Computed values

When a (111)-oriented Al2 C1 Ti6 surface [Fm-3m, no. 225] (t_film = 9.4 Å) is calculated with r2SCAN (remark: doubtful: it includes the strain energy of another functional's geometry), the surface energy is 1.90 J/m2.
When a Mg atom occupying a Ca lattice site (site 1 of 2) in Ag1 Br6 Ca2 Na1 [R3, no. 146] (1/6 substitution) is calculated with vdW-DF-C09 (remark: doubtful: it includes the strain energy of another functional's geometry), the substitution energy is 1.89 eV.
Experiment gives Fe3GeTe2 (P63/mmc) a = 4.03, c = 16.343 Å (hexagonal). We ran rVV10 on FGT (Fe3GeTe2) [P6_3/mmc, no. 194] and found that its lattice constant a is 4.071 Å and its lattice constant c is 16.64 Å.
When Ag1 Ga1 La6 [C2/m, no. 12] is calculated with r2SCAN (remark: doubtful: it relaxed to a cell whose proportions differ from the given one's by over 8%), the density of states within about 0.4 eV of the Fermi level is 0.950 states/eV per atom.
When Bi1 Sc4 Te3 [Pmmm, no. 47] is calculated with vdW-DF-cx (remark: doubtful: it includes the strain energy of another functional's geometry), the formation energy is -1.08 eV/atom.
We ran r2SCAN on Au1 Cu1 K4 P2 [C2/m, no. 12] and found that its hole mass (harmonic mean over directions) is 1.764 m_e, its shear modulus (Hill average) is 13.06 GPa, its Young's modulus (Hill average) is 33.66 GPa, its Poisson's ratio (Hill average) is 0.289, its longitudinal speed of sound in a polycrystal is 3.443 km/s and its transverse speed of sound in a polycrystal is 1.877 km/s.
We ran MACE-MPA-0 (machine-learned potential) on a neutral missing Zr atom (site 1 of 2) in La4 O12 Zr3 [R-3, no. 148] (38-atom supercell, elemental reference states) and found that its formation energy is 13.85 eV.
We ran r2SCAN+D3(BJ)-ATM on a neutral missing In atom in In1 Se3 Y1 [P3m1, no. 156] (35-atom supercell, elemental reference states) (remark: doubtful: it includes the strain energy of another functional's geometry) and found that its formation energy is 4.33 eV.
We ran HSE06 on a Co atom occupying a Ru lattice site in Al4 Ni2 Rh1 Ru1 [P4/mmm, no. 123] (1/4 substitution) (remark: doubtful: it includes the strain energy of another functional's geometry) and found that its substitution energy is 0.20 eV.
When a (110)-oriented In1 Pd4 Y5 surface [P4/mmm, no. 123] (t_film = 7.4 Å) is calculated with r2SCAN+SOC (remark: doubtful), the density of states within about 0.2 eV of the Fermi level is 0.603 states/eV per atom.
When a (0001)-oriented As1 Te2 surface [P-3m1, no. 164] (t_film = 10.9 Å) is calculated with HISS, the density of states within about 0.2 eV of the Fermi level is 0.821 states/eV per atom.
We ran HSE06 on a (110)-oriented Co1 Ga1 Mn1 Nb1 surface [F-43m, no. 216] (t_film = 6.2 Å) and found that its calculated band gap is 0.00 eV.
We ran HSE06 on a (001)-oriented Al1 N2 Sc1 surface [P4/nmm, no. 129] (t_film = 8.4 Å) and found that its ionization potential is 3.58 eV.
We ran PBEsol on Pd3Te2 [Cmcm] and found that its calculated band gap is 0.00 eV.
When Ca5 O6 Sr1 [C2/m, no. 12] is calculated with MACE-MPA-0 (machine-learned potential), the shear modulus (Hill average) is 72.53 GPa, the Young's modulus (Hill average) is 176.6 GPa, the Poisson's ratio (Hill average) is 0.217, the longitudinal speed of sound in a polycrystal is 7.454 km/s, the transverse speed of sound in a polycrystal is 4.478 km/s and the elastic Debye temperature is 602.1 K.
We ran HSE06 on the (101) surface of WCo3Al2 [P4/mmm] (7.9 Å film) (remark: doubtful: it includes the strain energy of another functional's geometry) and found that its surface energy is 3.11 J/m2.